Simulation summary

With DFT-HSE06, we obtain for interstitial Mo in monoclinic HfO2 [P21/c] (charge +1, spin 1/2, about C1 symmetry, nucleus: Hf with 7 O at 2.04 to 2.26 Å, 4.93 Å from the atom with the most spin) a site spin magnetisation (Voronoi-cell integration) of 0.005 electrons and an atomic d spin population ρ$_{d}$ (PAW sphere) of 0.005 electrons.
Calculations on Cu on Ta's site in Ta3N5 [Cmcm] (on the 8f site with 6 N neighbours at a mean 2.09 Å) with r2SCAN with HSE06 band edges (remark: less sure for a partly filled d or f shell; a charge may not be stable; this method missed its lab check) yield a (4−/3−) thermodynamic transition level above the valence band edge of 2.04 eV and a (4−/3−) thermodynamic transition level below the conduction band edge of 0.23 eV.
With r2SCAN+rVV10, we obtain for the reaction O-H* + Ru(EtCp)2 → O-Ru(EtCp)* + EtCpH (Ru(EtCp)2 = bis(ethylcyclopentadienyl)ruthenium) at a full inhibitor layer of acetic acid (bound by AcOH + OH* → C2H3O2* + H2O; 0.7 per nm²) on SiOCH model surface of methylated a-SiO$_{2}$ (2.8 Si-CH$_{3}$/nm², 1.4 OH/nm²) (1.45 nm² cell) (remark: not checked against measurements; one patch of a glass that a learned potential made; the slab may have a lower form) an apparent activation energy relative to the separated reactants of 1.72 eV, an activation energy from the adsorbed state of 2.41 eV, a shift of the transition-state energy by the inhibitor, inhibited less uninhibited surface, each at its best site of 0.54 eV, an adsorbed-product state energy with respect to the isolated reactants of 0.95 eV and a ΔE$_{r}$ for non-interacting reactants going to non-interacting products of 2.50 eV.
Calculations on the gas-phase dissociative ionization e⁻ + SnMe(NH2)3 → Sn(NH2)3 + CH3⁺ + 2 e⁻ with B2GP-PLYP-D3(BJ)//ωB97X-D3(BJ) (remark: not checked against measurements) yield a 0 K thermochemical threshold energy of 12.50 eV.
Calculations on polar orthorhombic Hf$_{0.5}$Zr$_{0.5}$O$_{2}$ (space group Pca2₁) ((001) film at -1% biaxial strain, one quasi-random Hf16Zr16O64 cell) with DFT-PBEsol (remark: not checked against measurements) yield an average clamped static dielectric constant of 23.3, a low-frequency dielectric constant along the growth direction at constant strain of 24.0, a one third of the trace of the optical dielectric tensor of 5.33, a static k value along the long a-axis at fixed strain of 20.5, a clamped static relative permittivity along b of 25.3 and an ε$_{cc}$(0) at fixed strain, c being the polar axis of 24.0.
With DFT-PBEsol, we obtain for a Cl adatom on Mo(110) (remark: not checked against measurements) an energy change on adsorbing an isolated atom on the surface (negative if bound) of -4.629 eV.
Calculations on AgCsCl$_{3}$ [I4/mmm] (r2SCAN structure) with LAK + Boltzmann transport with a constant mean free path (remark: the same calculation in r2SCAN missed its lab check; without dispersion, so weakly bound layers or chains may lie too far apart; the mean Hall coefficient's sign depends on the scattering that is assumed; so anisotropic that a polycrystal's value can lie far from the mean) yield an ordinary R$_{H}$ (B ∥ a, B → 0, 295 K) of 21.4 ×10⁻¹⁰ m³/C, a 295 K low-field ordinary Hall coefficient (B along c, electrons negative, holes positive) of -52.8 ×10⁻¹⁰ m³/C and an ordinary Hall coefficient R$_{0}$ in the weak-field limit at 295 K, averaged over directions (negative for electron-like carriers) of -3.33 ×10⁻¹⁰ m³/C.
With DFT-r2SCAN, we obtain for a Ga atom (bonded to 4 O; 3.69 Å from the defect) at an O vacancy (charge 0; the missing O was bonded to 2 Ga and 1 Zn; nearest metals Ga at 1.5 Å, Ga at 1.6 Å, Zn at 1.9 Å, Zn at 3.1 Å and Ga at 3.7 Å) in amorphous InGaZnO4 of low density (5.24 g/cm³) (remark: not checked against measurements; a learned potential made the glass; with the core hole its sign may differ) an initial-state gallium 1s core-electron binding energy minus its mean value in the film without defects of -0.32 eV and an initial-state Ga 1s core-level binding energy shift relative to the same atom in the defect-free structure of -0.06 eV.
With ωB97M-V//r2SCAN+rVV10, we obtain for NEt3 adsorbed on diamond(100)-(2×1), with one H on each dimer atom (coverage 0.99 per nm², intact) (remark: not checked against measurements) an adsorption energy (negative if bound) of -0.60 eV.
With PBE0-D3(BJ)//ωB97X-D3(BJ), we obtain for the gas-phase ligand exchange Al(CH3CH(CH3)O)(CH3)2 + AlCl3 → Al(CH3)2Cl + Al(CH3CH(CH3)O)Cl2 (remark: not checked against measurements) an enthalpy of reaction at 298 K of -16.4 kJ mol⁻¹.
Calculations on the gas-phase DI channel e⁻ + IrH$_{2}$F$_{2}$ → 2e⁻ + IrH$_{2}$F⁺ + F with B2GP-PLYP-D3(BJ)//ωB97X-D3(BJ) (remark: not checked against measurements) yield a 0 K thermochemical threshold energy of 13.61 eV.
With DD-PBE0, we obtain for N on O's site in amorphous In-Ga-Zn oxide (In:Ga:Zn = 3:1:1) (Fermi level at the conduction band minimum, against ½N2 and ½O2) (remark: a learned potential made the glass; not checked against measurements, and a related check on crystals missed; a single hole may be bound too weakly) a standard deviation of the formation energy over sites, charge state 0 of 0.29 eV.